Calculated properties

the elementary step Ru(CO)5* + * → Ru(CO)4* + CO* on Ru(0001) was studied in optB88-vdW//rev-vdW-DF2 (remark: the same calculation in rev-vdW-DF2 missed its lab check; a ligand is bound by another atom than usual; it probably has a faster way to split), where its forward activation barrier from the adsorbed reactant equals 0.01 eV. Within RPBE//rev-vdW-DF2, the reaction IrCl3* → IrCl2* + Cl* on Ir(111) precovered with 7.8 CH3 per nm² (1.03 nm² cell) (remark: the reactant is unbound in this method, so this means little) is found to have a forward activation barrier from the adsorbed reactant of 0.53 eV. the reaction SiBr* → Br* + Si* on Si-terminated ZrSi2(021) (axes c < a < b) was studied in rev-vdW-DF2 (remark: this method missed its lab check), where its forward activation barrier from the adsorbed reactant equals 0.48 eV. Within r2SCAN+rVV10//rev-vdW-DF2, the reaction CO* → C* + O* on Si-terminated tetragonal WSi2(112) precovered with 14.5 Si per nm² (1.24 nm² cell) (remark: the same calculation in rev-vdW-DF2 missed its lab check on clean surfaces' barriers; the surface itself rearranges; the search may have missed a lower arrangement of the layer) is found to have a forward activation barrier from the adsorbed reactant of 0.36 eV, an Ea,app (from the gas-phase reactant) of -1.09 eV and a transition-state energy relative to that on the clean surface, both referenced to the gas phase of -1.01 eV.